Simulation summary

RPBE predicts that a Si dangling bond backed by two C and one N near the nitrided SiO2/4H-SiC(11-20) interface (0.6 Å into the 4H-SiC from interface 2, total charge 0, reaction: Si• + H2 → Si-H + H) (remark: one path at one site in one model; a doubtful saddle; no saddle lies above both ends; the same calculation in HSE06 missed its lab check) has a forward barrier height of 0.62 eV.

r2SCAN+rVV10 gives an O vacancy near the interface of SiO2 on Si(001) (model 2) (0.3 Å into the amorphous SiO2 from interface 1, total charge 0, reaction: Si-Si + H2O → Si-OH + H-Si) (remark: one path at one site in one model; the bonds that change differ from those named; not checked against measurements) a forward barrier height of 0.22 eV, a backward barrier of 1.80 eV and an E_FS − E_IS of -1.58 eV.

HISS predicts that an N dangling bond (backed by two Si) near the interface of nitrided SiO2 on Si0.75Ge0.25(110) strained to Si (0.3 Å into the amorphous SiO2 from interface 2, total charge 0, reaction: N-H → bare N + H in a nearby bond) (remark: one path at one site in one model; the bonds that change differ from those named; not checked against measurements) has a forward barrier height of 3.43 eV.